compound; system; functional; remark; distance between the attacked Te and the leaving O [Å]; separation between the Te under attack and the incoming molecule's F [Å]; separation between the incoming molecule's F and the transferred H [Å]; r(leaving O···transferred H) [Å]
TeO2 glass; reaction Te-O + HF → Te-F + H-O of one molecule with one Te-O bond, at one 1.91 Å bond picked as typical, with the attacked Te bonded to 3 O, and the leaving O to 2 Te at an angle of 131° to the bond, in the product; r2SCAN+rVV10; "a learned potential made the glass; the molecule splits at another bond first; the attacked bond doesn't fully break"; 2.04; 2.16; 2.58; 0.99